Computed values

[r2SCAN] NdCoGe3 [No. 107], (001) slab, terminated by 2 Ge, with Co beneath: WF = 4.21 eV
[r2SCAN+rVV10] SrPdPtBi2 [No. 11], (001) slab, Pd-terminated, with Bi beneath: WF = 4.41 eV
[r2SCAN] TiRuGe [No. 46], (101) slab, TiGe2-terminated, with Ti beneath: WF = 4.43 eV
[r2SCAN] Sr7In3O2 [Cmmm], (010) surface, ending in Sr2O over SrIn: WF = 2.58 eV
[r2SCAN] Os4Al13 [No. 12], (001) slab, Al-terminated, with Al and Al beneath: WF = 3.99 eV
[r2SCAN] C11b Ti2Pd, (001) slab, terminated by half a plane of Pd, with Ti beneath: WF = 4.15 eV
[r2SCAN] Sr2MgAu4Al3 [No. 115], (001) slab, Sr-terminated, with Al beneath: WF = 1.96 eV
[r2SCAN] purple plague (AuAl2) [No. 225], (100) slab, Au-terminated, with 2 Al beneath: WF = 4.32 eV
[r2SCAN] ScMgPd2Ga2 [P-3m1], (10-10) surface, ending in half a plane of PdGa over ScMg: WF = 4.33 eV
[r2SCAN] CsCl-type TiRh, (110) slab, TiRh-terminated, with TiRh beneath: WF = 4.18 eV
[r2SCAN] Mo3N2 [R-3m], (01-12) surface, ending in N over Mo: WF = 4.34 eV
[r2SCAN] Y4ON3 [No. 221], (100) slab, Y2ON-terminated, with Y2N2 beneath: WF = 1.69 eV
[r2SCAN] NpPd2Si2 [No. 139], (103) slab, Pd-terminated, with Si beneath: WF = 3.99 eV
[r2SCAN] PdSn2 [I41/acd], (001) surface, ending in Pd over 2 Sn: WF = 4.18 eV
[r2SCAN] Sc2MgPd4Al [No. 123], (100) slab, ScMgPd2-terminated, with ScPd2Al beneath: WF = 3.90 eV
[r2SCAN] Ni5P2 [No. 185], (10-11) slab, Ni-terminated, with NiP, Ni and P beneath: WF = 4.73 eV